compound; symmetry; case; theory; remark; electron work function [eV]
RhSi; Pnma; (102) surface, outer planes as cut: Si/Rh/Rh/Si at depths of 0.0/0.6/1.1/1.7 Å, axes: 5.6 × 3.1 × 6.4 Å; RPBE//rev-vdW-DF2; not checked against measurements; 4.57
scandium silicide (ScSi); Cmcm; (131)-oriented surface, outer planes as cut: Sc/Sc/Si2/Sc at depths of 0.0/1.4/1.7/2.1 Å, axes: 4.0 × 9.9 × 3.7 Å; RPBE//rev-vdW-DF2; not checked against measurements; 2.77
coherently strained Au monolayer on Ru(0001); -; -; r2SCAN+rVV10; the added element's arrangement is assumed; 5.12
Zn/Ir(111) surface alloy with 0.25 ML Zn in the top layer; -; -; GGA-PBEsol; the added element's arrangement is assumed; 5.34